Calculated properties

AlCl₃ on clean Ge(100)-p(2×2) with buckled dimers, molecular adsorption, coverage 0.78 nm⁻²; r2SCAN+rVV10; closest bonding distance of adsorbate Al to surface Ge: 2.49 Å; closest bonding distance of adsorbate Cl to surface Ge: 2.48 Å; largest change in aluminum-chlorine bond length on adsorption: 0.221 Å